r²SCAN gives Ag2CdSnS4 in Pm (+1.5% uniaxial strain along [100]) (remark: without LO-TO splitting) a highest zone-center phonon frequency of 351 cm-1.